First-principles data

With DD-r2SCANH with spin-orbit coupling, we obtain for BaBe2As2 (No. 164) a calculated band gap of 0.65 eV.
With r2SCAN+rVV10, we obtain for K2PdV2O7 (No. 15) a calculated band gap of 1.64 eV.
Calculations on SmBiAl2Mo2O12 (No. 147) with r2SCAN+U (remark: 4f levels left out) yield a calculated band gap of 1.82 eV.
With HSE06, we obtain for Li3TeF (No. 221) a calculated band gap of 3.59 eV.
Calculations on TlTbF4 (P3m1) with DD-r2SCANH (remark: 4f levels left out) yield a calculated band gap of 6.68 eV.
Calculations on Ti10SiO22 (C2) with r2SCANh yield a calculated band gap of 3.45 eV.
With r2SCAN, we obtain for Sc5Ta2C4N3 (R-3m) a calculated band gap of 0.00 eV.
Calculations on (SF3)(BF4) (No. 9) with HSE06+D3 yield a calculated band gap of 7.70 eV.
Calculations on NdCu2BS4 (No. 152) with r2SCAN (remark: 4f levels left out) yield a calculated band gap of 1.32 eV.
Calculations on La4NdO3 (No. 194) with r2SCAN (remark: 4f levels left out) yield a calculated band gap of 0.00 eV.
Calculations on ilmenite-type ZnTiO3 (No. 148) with G0W0 with spin-orbit coupling yield a calculated band gap of 5.17 eV. Measurements on ZnTiO3 (R-3) find a band gap of 3.06 eV.
With optB86b-vdW, we obtain for BaMg3BiSb2Te (No. 164) a calculated band gap of 0.27 eV.
Calculations on MgGaSiAs3 (No. 9) with HSE06 yield a calculated band gap of 1.20 eV.
Calculations on CaZn2Ga2P4 (No. 166) with G0W0 with spin-orbit coupling yield a calculated band gap of 0.95 eV.
With an optimally tuned hybrid with spin-orbit coupling, we obtain for Li3PbBi3ZnCl16 (No. 81) a calculated band gap of 4.36 eV.
With HSE06, we obtain for RbSrSb (No. 129) a calculated band gap of 1.77 eV.